compound & symmetry & functional & surface energy [J/m2] \\
\hline
tetragonal Ga1 P1 Pt5(112) slab & P4/mmm, No. 123 & r2SCAN & 1.47 \\
calcite-type CdCO3(10-14) slab & - & r2SCAN+rVV10 & 0.64 \\